According to r2SCAN+D3(BJ), orthorhombic LaZr₂Si [Cmcm] (remark: doubtful: it includes the strain energy of another functional's geometry) has a formation energy of -0.47 eV per atom.